Calculated properties

According to r2SCAN+rVV10//rev-vdW-DF2, the reaction O2* → 2 O* on Ru(0001) precovered with 2.0 tmm per nm² (1.02 nm² cell, tmm: trimethylenemethane) (remark: the same calculation in rev-vdW-DF2 missed its lab check on clean surfaces' barriers; any barrier to entering the layer is left out; no saddle, as the path falls straight to the products; the top lies below the separated reactants or products) has an apparent barrier along the proposed path, referenced to the gas-phase reactant of -2.46 eV. At the rev-vdW-DF2 level, the outward N diffusion step at the NiSi(111) surface terminated by Ni and Si (axes b < a < c, the most weakly bound atom of an adsorbed layer of 5.2 N atoms/nm² (4 per cell), with the others left on the surface, from its most stable site 2.15 to 4.3 Å deep to that up to 2.15 Å deep) (remark: not checked against measurements; the layer reconstructs the surface, and other reconstructions may be lower) shows an overall energy barrier without zero-point correction of 0.84 eV, a zero-point energy (ZPE) contribution to the activation barrier of -0.02 eV and a frequency factor at 300 °C of 6.6e+12 s⁻¹. According to G0W0@r2SCAN + r2SCAN relaxation energies, B on Dy's site in Dy2O3 (Ia-3) (on the 8a site with 6 O neighbours at a mean 2.28 Å) (remark: an unsure finite-size correction; the carriers may be the host's own; a charge may not be stable; the host's gap may be too narrow; the carriers probably lie mostly on the host's atoms; not converged with the cell's size; not checked against measurements; 4f levels left out) has a transition level (4+/3+) above E_v of 0.94 eV. At the PBEsol ΔSCF on r2SCAN+rVV10 geometries level, a C atom (in C2H7O3Si; bonded to 3 H and O; one of 2 alike) of the adsorbed product of the step O-Si(nPr)(OMe)2* + H2O → O-Si(OH)(OMe)2* + C3H8 (earlier: Si(nPr)(OMe)3 binds at O-H and loses OMe as MeOH) on (101) face of alpha-cristobalite SiO₂ carrying 4.9 hydroxyls per square nanometre as single silanols (adsorbed at an areal density of 0.61/nm²) (remark: not checked against measurements; the product may have lower forms) shows a core-level C 1s binding-energy shift (relative to C bonded to 3 H and O in gaseous Si(nPr)(OMe)3) of -0.19 eV. According to HSE06 (partly with r2SCAN force constants) + T-matrix and Boltzmann transport, a hydrogen interstitial in c-indium sesquioxide (net charge +1 per defect, number density 1 x 10^20/cm^3, scattering by free charge carriers excluded) (remark: the same calculation in r2SCAN missed its lab check on dopants that give free carriers; the defect's scattering is probably a little low) has a phononic thermal conductivity k_ph at 200 K of 20.4 W/(m K), a phononic thermal conductivity k_ph at 400 K of 8.96 W/(m K) and a phononic thermal conductivity k_ph at 600 K of 6.05 W/(m K). According to ωB97M-V//PBE0-D3(BJ), the gas-phase reaction GaCl3(NMe3) → GaCl3 + NMe3 (remark: this method missed its lab check) has a bond dissociation enthalpy (BDE) at 298 K of 161.5 kJ mol⁻¹, a ΔG_rxn at 298 K and 1 bar of 110 kJ mol⁻¹, a ΔG_rxn at 500 K and 1 bar of 74 kJ mol⁻¹ and a ΔG_rxn at 700 K and 1 bar of 40 kJ mol⁻¹. According to B3LYP-D4/C-PCM, the transition state in the aqueous cleavage of the Si-Si bond of SiH(SiH3)2-SiH3 (a cluster model of silicon) by HF (3 further explicit waters, etchant at 1 mol/L, direct path with no adduct; at this point: Si-F forms, Si-Si breaks and 3 H transfers) has a distance between the central Si and the leaving Si of 3.469 Å, an imaginary-mode frequency ν_i (magnitude) of 578 cm-1, a Si-F distance (forming bond) of 1.666 Å and a ∠(forming bond, bond to LG) of 178 °. At the PBEsol ΔSCF on r2SCAN geometries level, Ta on Al's site in α-Al2O3 (R-3c) (charge +2, atom: Al with 6 O at 1.81 to 2.07 Å, 2.8 Å from the defect) (remark: such values missed their lab check, which had only other elements) shows an Al 2p core-level shift (CLS) referenced to the ideal bulk crystal of 1.06 eV.